PBE gives a P atom occupying a S lattice site (P_S) (next to 3 W) in NbWS4 in P-6m2, #187 (substitution level 1/16) (remark: doubtful) a density of states within about 0.4 eV of the Fermi energy of 0.463 states/eV per atom.
PBE gives SrHfSb4 in Aem2 a density of states within about 0.4 eV of the Fermi energy of 0.462 states/eV per atom.
r2SCAN predicts that a B atom occupying a C lattice site (B_C) (site 1 of 2) in Zr5Al2C3 in C2/m, #12 (substitution level 1/9) has a density of states within about 0.4 eV of the Fermi energy of 0.323 states/eV per atom.
r2SCAN gives S substituting for B in AlB2-type YB2 in P6/mmm (1 in 16) a density of states within about 0.4 eV of the Fermi energy of 0.264 states/eV per atom.
LDA gives Co2PdNi2 in I4mm a density of states within about 0.4 eV of the Fermi energy of 1.197 states/eV per atom, a spin polarization near the Fermi level of -62.38 % and a max. atomic spin moment m_s of 1.716 μB.
r2SCAN gives ZrMoS4 in P-6m2 a density of states within about 0.4 eV of the Fermi energy of 0.154 states/eV per atom.
rSCAN gives a neutral Y-site vacancy (V_Y) in tetragonal yttrium dicarbide (24 atoms/cell) a density of states within about 0.4 eV of the Fermi energy of 0.207 states/eV per atom.
PBE predicts that TlIn3SbBi3 in Amm2, #38 has a density of states within about 0.4 eV of the Fermi energy of 0.418 states/eV per atom.
PBE predicts that MgAl3 in Cmmm, #65 (remark: doubtful) has a density of states within about 0.4 eV of the Fermi energy of 0.342 states/eV per atom.
PBEsol gives a vanadium atom occupying a Nb lattice site in TaNb2P3 in P-6m2, #187 (substitution level 1/8) a density of states within about 0.4 eV of the Fermi energy of 0.293 states/eV per atom.
vdW-DF predicts that HfMoC in P31m has a density of states within about 0.4 eV of the Fermi energy of 0.522 states/eV per atom.
SCAN gives a neutral Mg-on-Ga antisite (Mg_Ga) in MgGa3 in P6_3/mmc, #194 (24 atoms/cell) (remark: doubtful) a density of states within about 0.4 eV of the Fermi energy of 0.393 states/eV per atom.
LDA predicts that Ta3Al5 in Pmmm, #47 has a density of states within about 0.4 eV of the Fermi energy of 0.504 states/eV per atom.
PBEsol gives Ti2SiGe in C2/m, #12 a density of states within about 0.4 eV of the Fermi energy of 0.630 states/eV per atom.
LDA predicts that P substituting for C in Hf2InC MAX phase in P63/mmc (1 in 8) has a density of states within about 0.4 eV of the Fermi energy of 0.309 states/eV per atom.
r2SCAN+D3(BJ) gives Li6ZnGa2 in C2/m, #12 a density of states within about 0.4 eV of the Fermi energy of 0.334 states/eV per atom.
r2SCAN+D4 predicts that a neutral In-on-Ga antisite (In_Ga) (next to 4 P) in In2Ga4P3Sb3 in Pmm2, #25 (24 atoms/cell) has a density of states within about 0.4 eV of the Fermi energy of 0.024 states/eV per atom.
PBEsol gives WO2 in P21/c a density of states within about 0.4 eV of the Fermi energy of 0.217 states/eV per atom.
LDA gives delta-titanium nitride a density of states within about 0.4 eV of the Fermi energy of 0.392 states/eV per atom.
PBE predicts that a neutral Al-site vacancy (V_Al) (5-fold site) in BaAl4 in Immm, #71 (25-atom supercell at -3% (100) epitaxial strain) has a density of states within about 0.4 eV of the Fermi energy of 0.346 states/eV per atom.
PBEsol gives MnFeNi in P3m1, #156 a density of states within about 0.4 eV of the Fermi energy of 1.381 states/eV per atom.
LDA gives a 2D sheet of HfGeSe3S a density of states within about 0.4 eV of the Fermi energy of 0.261 states/eV per atom.
rev-vdW-DF2 predicts that Ta substituting for Sc in ScFe2 in Fd-3m (1 in 8) has a density of states within about 0.4 eV of the Fermi energy of 0.890 states/eV per atom, a spin polarization near the Fermi level of -0.54 %, a net spin magnetization integrated over the cell of 21.15 μB and a max. atomic spin moment m_s of 1.607 μB.
PBEsol predicts that A15 V3Ge in Pm-3n has a density of states within about 0.4 eV of the Fermi energy of 1.275 states/eV per atom.
r2SCAN predicts that HfZrH4 in C2/m, #12 has a density of states within about 0.4 eV of the Fermi energy of 0.198 states/eV per atom.
AM05 predicts that As substituting for P (next to 6 Hf and 3 Ru) in HfRuP in P31m (1 in 9) has a density of states within about 0.4 eV of the Fermi energy of 0.501 states/eV per atom.
r2SCAN gives bcc tantalum a density of states within about 0.4 eV of the Fermi energy of 1.211 states/eV per atom, a free-carrier plasma energy averaged over all directions of 9.115 eV and a direction-averaged ρλ of 4.214 10⁻¹⁶ Ω m². In the lab, it shows a plasma energy of 6.2 eV.
PBEsol predicts that TaNb in Pm-3m has a density of states within about 0.4 eV of the Fermi energy of 1.323 states/eV per atom and a mixing energy relative to Nb and Ta in the Im-3m structure of -3.078 meV atom⁻¹.
PBEsol gives Zn substituting for Al (site 2 of 2) in Li9Al4 in P-1 (1 in 8) a density of states within about 0.4 eV of the Fermi energy of 0.289 states/eV per atom.
LDA gives Co3Ni2Si10 in C2/m a density of states within about 0.4 eV of the Fermi energy of 0.215 states/eV per atom.
PBEsol predicts that FeSb2 (iron diantimonide) in I4/mcm, #140 has a density of states within about 0.4 eV of the Fermi energy of 0.844 states/eV per atom and a max. atomic spin moment m_s of 1.444 μB.
PBE gives Bi substituting for Ti in a sheet of TiSe2 (8.33% Bi) a density of states within about 0.4 eV of the Fermi energy of 0.244 states/eV per atom.